Calculations on SiHCl3 adsorbed on Si-terminated MnP-type RhSi(011) (axes b < a < c) precovered with 3.8 PF3 per nm² (A = 1.58 nm²) with rev-vdW-DF2 yield a maximum Cl-Si bond length within the adsorbate of 2.05 Å and a d(Si–H) in the adsorbate of 1.48 Å.
Calculations on an In atom (bonded to 6 O; 3.87 Å from the defect) at an O vacancy holding two H (charge 0; as two H on metals; the missing O was bonded to 3 In and 1 Ga; nearest metals Ga at 2.1 Å, In at 2.2 Å, In at 2.2 Å, In at 2.3 Å and In at 3.6 Å) in amorphous In-Ga oxide (In:Ga = 3:1) with r²SCAN (remark: such values missed their lab check, which had only other elements; a learned potential made the glass) yield a nuclear quadrupole interaction constant C_Q(¹¹⁵In) of 90 MHz and an EFG asymmetry parameter η of 0.78.